Simulation summary

1. Li₂ReCl₆ [R-3, rhombohedral]: HSE06+D3(BJ) Voigt–Reuss–Hill shear modulus 12.23 GPa, Hill-averaged Young's modulus 30.57 GPa, single-crystal elastic constant C11 54.93 GPa, single-crystal elastic constant C12 13.88 GPa, single-crystal elastic constant C13 7.18 GPa, single-crystal elastic constant C33 28.50 GPa
2. Hf₂PbN [P6₃/mmc, hexagonal]: SevenNet-0 (machine-learned potential) Voigt–Reuss–Hill shear modulus 40.87 GPa, Hill-averaged Young's modulus 112.1 GPa, single-crystal elastic constant C11 238.0 GPa, single-crystal elastic constant C12 120.5 GPa, single-crystal elastic constant C13 116.9 GPa, single-crystal elastic constant C33 156.4 GPa
3. Ge₃Si₁₁ [R3m, rhombohedral]: Tersoff (force field) Voigt–Reuss–Hill shear modulus 53.83 GPa, Hill-averaged Young's modulus 135.3 GPa, single-crystal elastic constant C11 174.7 GPa, single-crystal elastic constant C12 57.40 GPa, single-crystal elastic constant C13 46.47 GPa, single-crystal elastic constant C33 184.3 GPa
4. IrPd₇ [Fm-3m, cubic]: GGA-PBEsol Voigt–Reuss–Hill shear modulus 74.01 GPa, Hill-averaged Young's modulus 200.3 GPa, single-crystal elastic constant C11 285.6 GPa, single-crystal elastic constant C12 198.6 GPa, single-crystal elastic constant C44 105.7 GPa, Poisson's ratio (Hill) 0.353
5. Cs2Na3LiSbAs [Pm]: PET-OMat-S (machine-learned potential) Voigt–Reuss–Hill shear modulus 6.36 GPa, Hill-averaged Young's modulus 16.28 GPa, Poisson's ratio (Hill) 0.280, longitudinal sound speed in the polycrystalline material 2.583 km/s, transverse wave speed c_T in a polycrystalline solid 1.427 km/s, θ_D from elastic constants 143.7 K
6. TaNb₂Mn₃ [P4/mmm, tetragonal]: PET-OMat-S (machine-learned potential) Voigt–Reuss–Hill shear modulus 94.28 GPa, Hill-averaged Young's modulus 246.8 GPa, single-crystal elastic constant C11 402.1 GPa, single-crystal elastic constant C12 122.7 GPa, single-crystal elastic constant C13 122.4 GPa, single-crystal elastic constant C33 400.2 GPa
7. Cd₅Cu [P-3m1, trigonal]: PET-MAD-S 1.6 (machine-learned potential) Voigt–Reuss–Hill shear modulus 6.91 GPa, Hill-averaged Young's modulus 19.84 GPa, single-crystal elastic constant C11 75.05 GPa, single-crystal elastic constant C12 61.57 GPa, single-crystal elastic constant C13 51.67 GPa, single-crystal elastic constant C33 46.95 GPa
8. Hg₅S₂Se₃ [Imm2, orthorhombic]: Stillinger-Weber (force field) Voigt–Reuss–Hill shear modulus 20.76 GPa, Hill-averaged Young's modulus 55.62 GPa, Poisson's ratio (Hill) 0.339, longitudinal sound speed in the polycrystalline material 3.256 km/s, transverse wave speed c_T in a polycrystalline solid 1.606 km/s, θ_D from elastic constants 179.2 K
9. CaMgS₂ [P4/mmm, tetragonal]: PET-MAD-S 1.6 (machine-learned potential) Voigt–Reuss–Hill shear modulus 46.35 GPa, Hill-averaged Young's modulus 113.2 GPa, single-crystal elastic constant C11 128.2 GPa, single-crystal elastic constant C12 43.48 GPa, single-crystal elastic constant C13 30.62 GPa, single-crystal elastic constant C33 142.2 GPa
10. Ga2Si4O11 [P-1]: MACE-MPA-0+D3(BJ) (machine-learned potential) Voigt–Reuss–Hill shear modulus 30.38 GPa, Hill-averaged Young's modulus 79.47 GPa, Poisson's ratio (Hill) 0.308
11. KNaLi₂Se₂ [P4mm, tetragonal]: PET-MAD-S 1.6 (machine-learned potential) Voigt–Reuss–Hill shear modulus 13.04 GPa, Hill-averaged Young's modulus 33.45 GPa, single-crystal elastic constant C11 55.18 GPa, single-crystal elastic constant C12 8.30 GPa, single-crystal elastic constant C13 19.80 GPa, single-crystal elastic constant C33 29.64 GPa
12. Sn3MgSe2Te2 [R3m]: PET-OMat-S (machine-learned potential) Voigt–Reuss–Hill shear modulus 13.63 GPa, Hill-averaged Young's modulus 35.83 GPa, single-crystal elastic constant C11 55.27 GPa, single-crystal elastic constant C12 25.89 GPa, single-crystal elastic constant C13 24.30 GPa, single-crystal elastic constant C33 37.21 GPa